Relaxed structures from a DFT study of Bi on P's site in Ga3AlP4 (P-43m)

They can include metastable forms and reference structures, such as a clean host or a free molecule. Learned potentials proposed many of the starting structures, and made any amorphous part.

A periodic cell (Al6BiGa18P23, charge +3, net moment 3 μB), relaxed in DD-RSH-CAM:
48
Lattice="-5.4595 -5.4595 5.4595 -5.4595 5.4595 5.4595 -5.4595 0 -10.9189" pbc="T T T"
P -6.856 1.327 -6.8
Ga -7.93 -2.471 -5.713
Al -5.422 0.041 -5.444
Ga -8.219 2.712 -5.427
Bi -9.576 -4.128 -4.115
P -6.778 -1.328 -4.063
P -9.553 1.343 -4.101
Ga -2.755 -0.028 -2.763
Ga -10.878 2.712 -2.766
Ga -8.182 0.032 -2.733
Ga -5.426 2.703 -2.707
Ga -11.173 -2.467 -2.479
P -4.093 -1.355 -1.36
P -12.244 1.332 -1.391
P -6.816 1.364 -1.369
P -6.774 -4.059 -1.323
P -9.511 -1.329 -1.327
P -9.588 4.068 -1.33
Ga -8.176 -2.729 0.033
Al -10.883 0.043 0.039
Al -5.474 -0.014 -0.019
Ga -8.159 2.697 0.025
P -12.233 -1.396 1.323
P -4.123 1.361 1.326
P -9.538 -4.083 1.364
P -1.406 -1.401 1.402
P -6.819 -1.349 1.358
P -9.524 1.363 1.39
P -6.816 4.1 1.36
Ga -5.468 -2.728 2.69
Ga -8.172 -0.013 2.742
Ga -2.763 0.04 2.683
Ga -10.87 2.725 2.727
Ga -5.484 2.694 2.695
Ga -13.379 -0.245 2.983
P -6.863 -4.057 4.053
P -9.556 -1.354 4.092
P -4.138 -1.336 4.064
P -6.817 1.364 4.101
Al -5.743 5.194 5.182
Ga -8.217 2.698 5.431
Ga -8.231 -2.733 5.454
Al -10.894 -0.023 5.479
Al -5.461 0.027 5.459
P -6.86 -1.33 6.783
P -9.576 1.373 6.811
Ga -8.225 0.044 8.168
P -9.52 -1.395 9.521
